1. VHfSSe₃ in P3m1, ↑↓↑↓ spin stacking of (101̄0) planes: r²SCAN average DOS within approximately ±0.4 eV of the Fermi level 0.367 states/eV per atom, highest spin magnetic moment among all atomic sites 1.257 Bohr magnetons
2. HfW₂TiSi₈ in Amm2, in the HfZr₂TiSi₈ lattice: PW91 average DOS within approximately ±0.4 eV of the Fermi level 0.528 states/eV per atom
3. PbSi5Ge6 in P3m1: r²SCAN average DOS within approximately ±0.4 eV of the Fermi level 0.107 states/eV per atom
4. spinel AlV₂O₄ in Fd3̄m, Fd-3m input geometry: PBEsol average DOS within approximately ±0.4 eV of the Fermi level 0.615 states/eV per atom, spin polarization P close to the Fermi level 3.30 %, highest spin magnetic moment among all atomic sites 0.397 Bohr magnetons
5. Pb₃HfNb₂O₉ in Cmmm: LDA average DOS within approximately ±0.4 eV of the Fermi level 0.302 states/eV per atom
6. MnCuZnAl in P4mm, applied [100]–[001] shear of +2.25%: PBEsol average DOS within approximately ±0.4 eV of the Fermi level 0.458 states/eV per atom, spin polarization P close to the Fermi level -21.07 %, highest spin magnetic moment among all atomic sites 2.734 Bohr magnetons
7. AuAg₂CuIn₁₂ in Pmm2, +0.8% (100) biaxial strain: r²SCAN average DOS within approximately ±0.4 eV of the Fermi level 0.331 states/eV per atom, average in-plane stress (σxx + σyy)/2 (tensile > 0) 0.565 GPa
8. fcc ruthenium: LAK average DOS within approximately ±0.4 eV of the Fermi level 1.079 states/eV per atom
9. Co₆Cu in P3̄m1: LDA average DOS within approximately ±0.4 eV of the Fermi level 1.040 states/eV per atom, spin polarization P close to the Fermi level -32.87 %, highest spin magnetic moment among all atomic sites 1.539 Bohr magnetons
10. Si₅GeSb₈ in Pm: PBE average DOS within approximately ±0.4 eV of the Fermi level 0.329 states/eV per atom
11. Sr₃CrN₃ in P6₃/m, +3% [0001] uniaxial strain, lateral dimensions fixed: LDA average DOS within approximately ±0.4 eV of the Fermi level 0.304 states/eV per atom
12. ReMoO₆ in P6/mmm: PBE (remark: doubtful) average DOS within approximately ±0.4 eV of the Fermi level 0.232 states/eV per atom